Simulation summary

compound	case	method	remark	O 1s binding energy shift in the initial-state approximation, relative to the O mean in the pristine film [eV]	initial-state chemical shift of the O 1s XPS binding energy from the same atom's defect-free value [eV]
glassy InGaZnO₄	O atom (bonded to 1 In and 2 Ga; 3.76 Å from the defect) at an O vacancy (charge +2; the missing O was bonded to 2 In and 2 Zn; nearest metals Zn at 2.0 Å, In at 2.2 Å, In at 2.5 Å, Zn at 2.6 Å and Ga at 3.1 Å)	r2SCAN	not checked against measurements; a learned potential made the glass; includes a lasting rearrangement of the glass; without the cell's charged background, about 0.2 eV higher per unit of positive charge; with the core hole its sign may differ	-0.18	-0.40